DFT results

| crystal | space group | system | functional | remark | result |
|---|---|---|---|---|---|
| Be2Cd2ZnHgS6 | #8 | +2.25% shear strain between [100] and [010] | DD-r²SCANH | - | calculated direct gap Eg,dir 2.803 eV |
| Be4Te3Se | Amm2 | +2% biaxial strain in the (010) plane | r²SCAN | - | volume 22.8 Å3/atom |
| Zr3Pt2RhZn3 | #189 | - | LDA | - | density of states N(E) averaged over approximately EF ± 0.2 eV 0.703 states/eV per atom |
| SrPb3S4 | #166 | -1% uniaxial strain along [1-100] | PBEsol | doubtful | static k value 57.1 |
| B3As2Sb | I-4m2 | at 10 GPa | WC | - | calculated direct gap Eg,dir 0.763 eV |
| H3OCl | #160 | - | rVV10 | - | formation energy -0.93 eV per atom |
| Si3P4 | #227 | - | r²SCAN | doubtful | density of states N(E) averaged over approximately EF ± 0.4 eV 0.314 states/eV per atom |
| RuAlCl6 | #166 | +2% uniaxial strain along [0001], other dimensions held | r²SCAN+rVV10 | not the ground state | mean nearest-neighbour distance 2.339 Å; shortest Cl nearest-neighbour distance 2.335 Å; longest Cl–X distance (X = first-shell neighbor) 2.367 Å |
| RuGa2Al6 | #189 | - | r²SCAN | - | density of states N(E) averaged over approximately EF ± 0.2 eV 0.248 states/eV per atom |
| Ba2SrMg2P4 | C2/m | - | PBEsol+D3(BJ) | doubtful: it includes the strain energy of another functional's geometry | formation energy -1.06 eV per atom |
| InTe | Fm-3m | -2% uniaxial strain along [111] | r²SCAN | - | min. optical phonon freq. at Γ (imag. as negative) 82.31 cm^-1 |
| BaCaPH | #186 | - | PBEsol | - | harmonic mean of the directional hole effective masses 1.530 m_e; Hill shear modulus 17.56 GPa; polycrystalline Young's modulus (Hill) 45.40 GPa; elastic stiffness constant C11 67.87 GPa; elastic stiffness constant C12 31.61 GPa |
| SrGaSi | #109 | - | PBEsol | - | density of states N(E) averaged over approximately EF ± 0.2 eV 0.417 states/eV per atom; Hill shear modulus 42.72 GPa; polycrystalline Young's modulus (Hill) 102.3 GPa; elastic stiffness constant C11 90.53 GPa; elastic stiffness constant C12 36.11 GPa; elastic stiffness constant C13 28.61 GPa |
| Ru3Cu | Pmmm | - | r²SCAN | - | density of states N(E) averaged over approximately EF ± 0.2 eV 1.051 states/eV per atom; mean carrier speed at the Fermi energy 3.735 10⁵ m/s; isotropically averaged Drude plasma energy 6.391 eV; orientation-averaged ρλ product 5.808 10⁻¹⁶ Ω m² |
| NiAs-type ScTe | - | +3% uniaxial strain along [11-20] | r²SCAN+SOC | - | volume 26.0 Å3/atom |
| PNO2F6 | #12 | at 1 GPa | rVV10 | without LO-TO splitting | highest phonon wavenumber at q = 0 (without LO–TO splitting) 2308 cm^-1 |